InGaZnO4 in the amorphous state, O atom (bonded to 2 In and 2 Zn; 3.66 Å from the defect) at interstitial H (charge +1; as a hydroxyl; nearest metals Zn at 2.4 Å, Zn at 2.5 Å, Zn at 2.6 Å, In at 2.7 Å and Zn at 2.9 Å)
functional: HSE06 on r2SCAN geometries
remark: such values missed their lab check; a learned potential made the glass; includes a lasting rearrangement of the glass; the sign means little, as η is near 1
¹⁷O C_Q: -3.38 MHz